{"compound": "Nd₂InTe(101̄1)", "space_group": "R3̄m", "method": "DFT-r2SCAN", "WF [eV]": 3.0}
{"compound": "TaTe₂Cl₆", "space_group": "P1̄", "method": "r²SCAN+rVV10", "total magnetic moment per atom [μ_B/atom]": 0.0}
{"compound": "Hf₆Cu₇Zn₁₆(111)", "space_group": "Fm3̄m", "method": "r²SCAN+rVV10", "surface formation energy [J m⁻²]": 1.9}
{"compound": "Bi₁₆CrTi₁₅O₅₆", "space_group": "P1̄", "method": "DFT-HSE06", "calculated energy band gap [eV]": 2.0}